Simulation summary

CaCoP₂O₇ (space group P-1), T/K = 300; r2SCAN+U; lattice thermal conductivity within one 100 nm grain (a): 1.5 W/(m K); lattice thermal conductivity within one 100 nm grain (b): 1.9 W/(m K); lattice thermal conductivity within one 100 nm grain (c): 1.8 W/(m K)